Formula; Case; Theory; Remark; Result
W (110), bare; "(cyclopentadienyl)tris(dimethylamido)hafnium adsorbed on a full inhibitor layer of acetylacetone (enol) (bound by Hacac → C5H7O2* + ½ H2; 2.7 per nm²), 1.48 nm² cell, gas at 10 Pa"; transition-state theory on optB88-vdW//r2SCAN+rVV10; "not checked against measurements; with estimated vibrations"; log10 of the equilibrium site occupancy (fraction of sites) by the intact molecule at 250 °C, neglecting reactions -6.8
gas-phase dissociative electron attachment e⁻ + ZnMe(NC4H8) → ZnMe⁻ + NC4H8; ligand: pyrrolidino; r2SCAN-D4//ωB97X-D3(BJ); not checked against measurements; reaction threshold energy from thermochemistry at 0 K 1.97 eV
N2H4 on CH3-passivated amorphous SiO2 with 4.1 Si-bound CH3 groups per square nanometre; coverage 0.69 per nm², intact; HSE06-D3//r2SCAN+rVV10; "not checked against measurements; one small patch, and a learned potential made the glass"; adsorption energy, negative when adsorption is favourable -0.56 eV
bare (110)-oriented molybdenum surface; "surface Mo atom (bonded to 10 Mo, and to Si of the adsorbate; 0.1 Å above the adsorbate-free surface's top heavy atom) beside reacted SiMe3(NMe2) (split into C4H12NSi (on Mo) and CH3 (on Mo)), coverage 0.89 per nm²"; PBEsol ΔSCF on r2SCAN+rVV10 geometries; "its lab check passed, but had no case like this; other products may be lower"; "Mo 3d5/2 binding energy (referenced to the Fermi level, calibrated to one measured line) 227.79 eV; Mo 3d5/2 CLS relative to the substrate component -0.11 eV"
CH2CHCHO* → CHCHCHO* + H* on Cu(111); -; harmonic transition-state theory on RPBE//rev-vdW-DF2; the reactant is unbound in this method, so this means little; "log10 of the forward rate constant in s⁻¹ at 200 °C 2.6; log10 of the forward rate constant in s⁻¹ at 300 °C 4.5; log10 of the forward rate constant in s⁻¹ at 400 °C 5.9"
dissociative electron capture by gaseous BH(NH2) to give B(NH2) + H⁻; -; ωB97M-V//ωB97X-D3(BJ); not checked against measurements; reaction threshold energy from thermochemistry at 0 K 2.09 eV
elementary step CH3NH* + * → CH3N* + H* on θ-CuAl2(001) with Al termination; -; optB88-vdW//rev-vdW-DF2; not checked against measurements; surface reaction energy ΔE, each adsorbate in its own cell -0.32 eV
defect complex of W_Ga and H near the interface of amorphous Al2O3 on amorphous InGaZnO4; 0.5 Å into the amorphous InGaZnO4 from interface 1; DFT (r2SCAN); "one site in one model; shallow levels aren't counted; the passivant doesn't stay bonded at the defect; includes a wider rearrangement of the stack"; stable charge q between the valence and conduction band edges of a-InGaZnO4 4 e